{"formula": "Tl2AgZnF6", "sg": "I4/mmm", "xc": "r2SCAN shifted to the HSE06 gap", "static refractive index n(0)": 1.96, "optical permittivity ε_opt": 3.85, "n(589 nm)": 2.20, "long-wavelength birefringence": 0.250, "birefringence at 589 nm": 0.479, "absorption threshold for vertical transitions at α = 1 μm⁻¹ [eV]": 2.31}
{"formula": "bismuth telluroiodide (BiTeI)", "sg": "P63mc, No. 186", "xc": "r2SCAN shifted to the HSE06 gap + SOC", "static refractive index n(0)": 3.79, "optical permittivity ε_opt": 14.4, "n(589 nm)": 4.09, "long-wavelength birefringence": 0.632, "birefringence at 589 nm": 0.208, "absorption threshold for vertical transitions at α = 1 μm⁻¹ [eV]": 0.57, "expt.": "BiTeI (P3m1): electronic permittivity 19 (in the basal plane)"}
{"formula": "C12H8F2OS", "sg": "P-1, No. 2", "xc": "r2SCAN+rVV10 shifted to the HSE06 gap", "static refractive index n(0)": 1.86, "optical permittivity ε_opt": 3.45, "n(589 nm)": 1.93, "long-wavelength birefringence": 0.482, "birefringence at 589 nm": 0.583, "Abbe number": 16}
{"formula": "SnCuYS3", "sg": "P21/m, No. 11", "xc": "r2SCAN shifted to the HSE06 gap", "static refractive index n(0)": 2.79, "optical permittivity ε_opt": 7.80, "n(589 nm)": 3.08, "long-wavelength birefringence": 0.057, "birefringence at 589 nm": 0.074, "absorption threshold for vertical transitions at α = 1 μm⁻¹ [eV]": 2.49}